Q: What does DFT (PBEsol) give for KRb3Ag2Sb2 in No. 6?
A: The isotropic aggregate V_S is 1.369 km/s and the θ_D from elastic constants is 138.2 K.

Task: estimate the MACE-MPA-0 (machine-learned potential) result for Ni3PdIn8 in Pm-3m.
Answer: isotropic aggregate V_S 2.006 km/s and θ_D from elastic constants 242.1 K

Task: estimate the PET-MAD-S 1.6 (machine-learned potential) result for Ti4RuIrSi4 in No. 12.
Answer: isotropic aggregate V_S 3.345 km/s and θ_D from elastic constants 454.6 K

Q: What does PET-OMat-S+D3(BJ) (machine-learned potential) give for MgHg3Zn2S2Se4 in No. 1?
A: The isotropic aggregate V_S is 1.673 km/s and the θ_D from elastic constants is 191.2 K.

Q: What does PET-MAD-S 1.6 (machine-learned potential) give for AlInGaBSb4 in No. 6?
A: The isotropic aggregate V_S is 2.447 km/s and the θ_D from elastic constants is 268.7 K.

Q: What does DFT (PBEsol) give for Al5N4P in No. 44?
A: The isotropic aggregate V_S is 5.229 km/s and the θ_D from elastic constants is 758.9 K.

Task: estimate the r2SCAN meta-GGA result for GaAl5N5P in R3.
Answer: isotropic aggregate V_S 5.371 km/s and θ_D from elastic constants 777.5 K

Task: estimate the DFT (PBEsol) result for CaZn5O6 in No. 21.
Answer: isotropic aggregate V_S 2.499 km/s and θ_D from elastic constants 362.2 K

Q: What does MACE-MPA-0 (machine-learned potential) give for Sr4PbTe3Se2 in No. 8?
A: The isotropic aggregate V_S is 2.091 km/s and the θ_D from elastic constants is 211.4 K.

Q: What does PET-MAD-S 1.6 (machine-learned potential) give for Be2TeSe in Cmmm?
A: The isotropic aggregate V_S is 2.720 km/s and the θ_D from elastic constants is 327.6 K.

Task: estimate the PET-OMat-S (machine-learned potential) result for Cu3In2FeS6 in No. 5 (remark: not the ground state).
Answer: isotropic aggregate V_S 2.339 km/s and θ_D from elastic constants 285.6 K

Task: estimate the DFT (PBEsol) result for IrPt2Cu in No. 47.
Answer: isotropic aggregate V_S 2.251 km/s and θ_D from elastic constants 312.5 K